With r2SCAN+U, we obtain for Ca2Cu3O4Cl2 (I4/mmm) a mass per unit volume of 3.87 g cm⁻³ and a signed distance to the hull of all other phases (positive above) of 35 meV atom⁻¹.
Calculations on LiGa2SbTe2 (I-4m2) with r2SCAN+rVV10 yield a mass per unit volume of 4.99 g cm⁻³, a signed distance to the hull of all other phases (positive above) of 19 meV atom⁻¹ and an E_coh per atom of 3.11 eV atom⁻¹.
With DFT (r2SCAN), we obtain for tetragonal Sn2Cu2Li3Na (I-42d, no. 122) a total magnetic moment per atom of 0.00 μB per atom.
With hybrid DFT (HSE06), we obtain for orthorhombic NbY3O7 (C222_1, no. 20) a birefringence at 193 nm from the HSE06 band structure of 0.174 and an index of refraction at λ = 193 nm (HSE06) of 2.38.
With DFT (r2SCAN), we obtain for rhombohedral Y4P2S (R-3m, no. 166) a mass per unit volume of 4.34 g cm⁻³, a signed distance to the hull of all other phases (positive above) of 48 meV atom⁻¹, an E_coh per atom of 5.48 eV atom⁻¹ and a density of states at the Fermi level of 0.42 per eV per atom.
Calculations on HfRhBi (Pnma) with r2SCAN+rVV10 yield an enthalpy of formation of -0.45 eV atom⁻¹.
With Meep, on r2SCAN+rVV10 with the gap of HSE06, we obtain for tetragonal ordered In0.5Al0.5P (I-42d, no. 122) a wire-grid polarisation extinction ratio for 248 nm light of 40.6 dB and an optical transmission through the wire-grid polarizer (WGP) at 248 nm of 40 %.
Calculations on monoclinic Sc2Mg2LiAsS4 (C2/m, no. 12) with r2SCAN+rVV10 yield an atomic volume of 18.4 Å^3/atom.
With DFT (r2SCAN), we obtain for cubic SnRuSc2 (Fm-3m, no. 225) a mass per unit volume of 6.71 g cm⁻³, an E_coh per atom of 4.96 eV atom⁻¹ and a density of states at the Fermi level of 0.502 per eV per atom.
Calculations on tetragonal BeZnGe2N4 (I-4, no. 82) with Boltzmann equation in r2SCAN yield an off-diagonal fraction κOD/κL at 300 K (BTE, r2SCAN) of 0.20 %, a ratio of maximum to minimum directional lattice thermal conductivity at 300 K from the Boltzmann transport equation with the r2SCAN functional of 1.22, a minimum principal component of κph(300 K) from the BTE at the r²SCAN level of 47.41 W/(m·K), an average phonon linewidth-to-frequency ratio at 300 K from the Boltzmann transport equation with r2SCAN of 0.34 % and an avg. lattice thermal conductivity (LTC) at 300 K with the r2SCAN meta-GGA of 50.85 W/(m·K).
With hybrid DFT (HSE06), we obtain for hexagonal Nb4CaLi2O8 (P-62m, no. 189) a theoretical Eg (direct) of 2.41 eV, a mass per unit volume of 5.55 g cm⁻³ and a signed distance to the hull of all other phases (positive above) of 69 meV atom⁻¹.
Calculations on trigonal ScTl3Si2Te6 (P-31c, no. 163) with r2SCAN+rVV10 yield a shear modulus μ of 11 GPa and an elastic modulus (E) of 31 GPa.
With hybrid DFT (HSE06), we obtain for Mg3H4O (Cmcm) a theoretical band gap of 5.05 eV.
Calculations on NiGa12O19 (R-3) (temperature: 300) with DFT (PBEsol) yield a PBEsol-BTE ratio of four-phonon to total scattering for heat-transporting modes at T = 300 K of 15.4 % and a mean free path at which the normalised cumulative κph reaches 0.5 at 300 K in PBEsol BTE calculations of 67.3 nm.
Calculations on orthorhombic Re2Mo4TaHf5 (Amm2, no. 38) with DFT (r2SCAN) yield an enthalpy of formation of -0.21 eV atom⁻¹.
With DFT (r2SCAN), we obtain for the (0001) surface plane of hexagonal Ni2SrGe (P6_3/mmc, no. 194) (no spin) a work function Φ of 2.38 eV.
With r2SCAN+rVV10, we obtain for the (510) surface plane of tetragonal trifluorosulfonium tetrafluoroborate ((SF3)(BF4)) (I-4, no. 82) (remark: perhaps lowered by a distortion) a surface formation energy of 0.07 J m-2.
Calculations on triclinic Ti5Cr4GeO18 (P1, no. 1) with HSEsol (remark: without LO-TO splitting) yield a top zone-centre optical mode of 834 cm^-1.
With DFT (r2SCAN), we obtain for the (110) surface plane of orthorhombic lithium lutetium silicate (LiLuSiO4) (Pnma, no. 62) an ionization potential (IP) of 5.84 eV.
Calculations on B20 manganese monosilicide with DFT (PBEsol) yield a mass per unit volume of 6.17 g cm⁻³, a signed distance to the hull of all other phases (positive above) of -72 meV atom⁻¹ and a density of states at the Fermi level of 0.69 per eV per atom. In experiments on MnSi (P213), the density is 5.9 g/cm³ (288 K).
Calculations on the (21-30) surface plane of hexagonal ReB (P-6m2, no. 187) with DFT (PBEsol) yield a surface formation energy of 3.79 J m-2.
Calculations on monoclinic Ti2O2N (C2/c, no. 15) with DFT (r2SCAN) yield a mass per unit volume of 4.41 g cm⁻³, a signed distance to the hull of all other phases (positive above) of 145 meV atom⁻¹, an E_coh per atom of 6.60 eV atom⁻¹ and a density of states at the Fermi level of 0.50 per eV per atom.
Calculations on the (111) surface of Ba3SrSc2Ta2O12 (P21/m) with DFT (r2SCAN) yield a surface formation energy of 1.32 J m-2.
With DFT (r2SCAN), we obtain for hexagonal NbYN2 (P6_3/mmc, no. 194) a mass per unit volume of 7.16 g cm⁻³, a signed distance to the hull of all other phases (positive above) of 0 meV atom⁻¹ and an E_coh per atom of 6.68 eV atom⁻¹.
Calculations on AlTi2O4 (Fd-3m) with DFT (r2SCAN) yield an enthalpy of formation of -3.04 eV atom⁻¹.
With DFT (r2SCAN), we obtain for tetragonal zinc diarsenide (ZnAs2) (P4_12_12, no. 92) a mass per unit volume of 5.11 g cm⁻³ and an E_coh per atom of 2.62 eV atom⁻¹. In the lab, ZnAs2 (P21/c) shows a density of 5.08 g/cm³.
Calculations on RaTe (Fm-3m) with DFT (r2SCAN) yield a bulk modulus K of 29 GPa.
With DFT (r2SCAN), we obtain for the (100) surface plane of tetragonal GaZn2Ag2YTe2O12 (I4_1/acd, no. 142) (remark: may be polar) a surface formation energy of 1.06 J m-2.
With DFT (r2SCAN), we obtain for Ni2Ir (Cmcm) a second-highest principal plasma energy divided by the highest of 0.79, a total solar absorptance of a smooth, flat surface of 29 %, a daylight transmittance at a film thickness of 10 nm of 12 %, a −ε1/ε2 at 633 nm of 0.38, an optical reflectance for 633 nm light of 69 % and a reflectance difference between polarizations at 633 nm of 3 points.
With perturbation theory (r2SCAN), we obtain for rutile (titanium dioxide) (temperature: 900, bands: hse06, carriers: holes, doping: 19) a clamped-ion permittivity ε∞ used for AMSET transport calculations of 7.0.
With TASK, we obtain for B3 beryllium selenide a theoretical min. direct gap minus Eg (TASK mGGA) of 2.25 eV.
With r2SCAN+rVV10, we obtain for cubic HgBa (Pm-3m, no. 221) an atomic volume of 35.0 Å^3/atom.